{"compound": "the reaction Al(MeCp)I2* → Al(MeCp)I* + I* on Al/Sc-terminated Al3Sc(111)", "method": "rev-vdW-DF2", "Al-I distance in the transition state (breaking bond) [Å]": 3.19, "magnitude of the transition state's imaginary frequency (rigid slab) [cm-1]": 11, "net Bader charge on the adsorbate in the transition state [e]": -1.00, "zero-point correction to the forward barrier [eV]": -0.01}
{"compound": "the reaction AlClI2* → AlClI* + I* on Al-terminated Al3Ta(110)", "method": "rev-vdW-DF2", "Al-I distance in the transition state (breaking bond) [Å]": 4.86, "magnitude of the transition state's imaginary frequency (rigid slab) [cm-1]": 18, "net Bader charge on the adsorbate in the transition state [e]": -1.10, "zero-point correction to the forward barrier [eV]": -0.01}
{"compound": "the reaction Al(N(CH3)2)I2* → Al(N(CH3)2)I* + I* on Al-terminated γ-TiAl(110)", "method": "rev-vdW-DF2", "Al-I distance in the transition state (breaking bond) [Å]": 3.19, "magnitude of the transition state's imaginary frequency (rigid slab) [cm-1]": 17, "net Bader charge on the adsorbate in the transition state [e]": -1.27, "zero-point correction to the forward barrier [eV]": -0.01}
{"compound": "the reaction Al(Me-amd)I* → Al(Me-amd)* + I* on Al/Rh-terminated RhAl(110)", "system": "Me-amd: N,N'-dimethylacetamidinate", "method": "rev-vdW-DF2", "Al-I distance in the transition state (breaking bond) [Å]": 3.03, "magnitude of the transition state's imaginary frequency (rigid slab) [cm-1]": 20, "net Bader charge on the adsorbate in the transition state [e]": 0.68, "zero-point correction to the forward barrier [eV]": -0.01}
{"compound": "reaction Al(hfac)I* → Al(hfac)* + I* on Al-terminated θ-CuAl2(001)", "system": "hfac: hexafluoroacetylacetonate", "method": "rev-vdW-DF2", "Al-I distance in the transition state (breaking bond) [Å]": 3.01, "magnitude of the transition state's imaginary frequency (rigid slab) [cm-1]": 40, "net Bader charge on the adsorbate in the transition state [e]": -2.29, "zero-point correction to the forward barrier [eV]": 0.01}
{"compound": "I atom transfer from adsorbed AlBrI3 to the Al-terminated Al3Ti(110) surface, leaving AlBrI2*", "method": "rev-vdW-DF2", "Al-I distance in the transition state (breaking bond) [Å]": 4.33, "magnitude of the transition state's imaginary frequency (rigid slab) [cm-1]": 16, "net Bader charge on the adsorbate in the transition state [e]": -0.76, "zero-point correction to the forward barrier [eV]": -0.01}
{"compound": "the reaction Al(EtCp)I2* → Al(EtCp)I* + I* on Al/Ir-terminated IrAl(110)", "method": "rev-vdW-DF2", "remark": "the barrier may be too low, as DFT didn't follow the whole path; the barrier may be far too high, as the path may not begin at the reactant's lowest pose", "Al-I distance in the transition state (breaking bond) [Å]": 3.52, "magnitude of the transition state's imaginary frequency (rigid slab) [cm-1]": 34, "net Bader charge on the adsorbate in the transition state [e]": 0.39, "zero-point correction to the forward barrier [eV]": -0.05}
{"compound": "the reaction AlClI3* → AlClI2* + I* on Al/Co-terminated CoAl(110)", "method": "rev-vdW-DF2", "remark": "the saddle is mainly another motion than the bond's breaking", "Al-I distance in the transition state (breaking bond) [Å]": 2.73, "magnitude of the transition state's imaginary frequency (rigid slab) [cm-1]": 53, "net Bader charge on the adsorbate in the transition state [e]": -0.37, "zero-point correction to the forward barrier [eV]": -0.01}